DFT results

Compound  Method  Remark  Result
Y on Mo's site beside a vacancy of Se in free-standing monolayer 2H-MoSe2  DFT-HSE06  a lower bound, as the guest's own compounds aren't counted; not checked against measurements  formation energy when neutral (Mo-rich, with Y from hcp Y) 1.31 eV; formation energy when neutral (Se-rich, with Y from hcp Y) 0.15 eV
Te on S's site beside a vacancy of S in the same plane in free-standing monolayer 2H-WS2  DFT-HSE06  a lower bound, as the guest's own compounds aren't counted; not checked against measurements  formation energy when neutral (W-rich, with Te from solid Te) 1.53 eV; formation energy when neutral (S-rich, with Te from solid Te) 4.27 eV